crystal; symmetry; case; functional; remark; result
amorphous In-Ga-Zn oxide (In:Ga:Zn = 1:3:2); -; "H atom (neighbours Zn at 1.64 Å (which has 3 O), Zn at 1.71 Å (2 O); nearest O at 2.62 and 2.63 Å) at an O vacancy with one H 2.1 Å away (charge -1; as H on metal; the missing O was bonded to 1 In, 1 Ga and 1 Zn; the metals nearest to the vacant site are Zn at 1.5 Å, Ga at 1.6 Å, In at 2.4 Å, Ga at 3.1 Å and Zn at 3.3 Å)"; LAK on r²SCAN geometries; "such values missed their lab check, which had only other elements; a learned potential made the glass; the structure isn't a minimum in HSE06; metals trap two of the electrons, and in HSE06 such forms are almost never as stable as charge +1"; "C_Q(²H) 0.090 MHz; asymmetry ηQ of the quadrupole coupling tensor 0.07"
F-terminated wurtzite ZnO(10-10) with 11.9 F/nm²; -; ligand transfer F* + Ga(NMe2)3 → NMe2* + GaF(NMe2)2, which hands NMe2 to a top Zn atom (originally bonded to 4 F and 1 O), 1.34 nm² cell; HSE06-D3(BJ)//r²SCAN+rVV10; "not checked against measurements; its electronic state is in doubt; the path was followed in a higher electronic state; the surface is metastable, as it has a lower form"; "energy of reaction from the isolated reactants to the adsorbed products, without desorption -0.94 eV; desorption energy (E_des) of the gas-phase product 0.24 eV"
monoclinic ZrO2; P21/c; Zr-site Be, net spin 0 μB at charge 0 and 1 μB at charge -1, in a metastable form at charge 0; HISS; "it has rearranged away from the named sites; the same atoms are lower as another defect; a lower electronic state was found; one charge is never the lowest (negative U); from an extrapolated curve; such values missed their lab check"; "structural relaxation energy of the q = -1 state from the atomic positions of the q = 0 state 4.74 eV; Huang–Rhys factor in charge state -1, starting from the geometry of charge state 0 130"
product complex of the gas-phase reaction Si(CH3)3(NHSi(CH3)3) + Si(NH2)(OSiH3)3 → Si(CH3)3(NH2) + Si(CH3)3(NHSi(OSiH3)3); -; "singlet; second reactant: a molecular model of an amino group on oxide; surface modeled: silicon oxynitride"; PBE0-D3(BJ)//ωB97X-D3(BJ); not checked against measurements; H_rel (298 K, separated reactants as zero) -44.9 kJ mol⁻¹